Simulation summary

formula  space group  functional  mixing energy relative to HfTiO₄ and ZrTiO₄ in the I-4m2 structure [meV atom⁻¹]
HfZrTi2O8  C222  SevenNet-0+D3(BJ) (machine-learned potential)  -0.075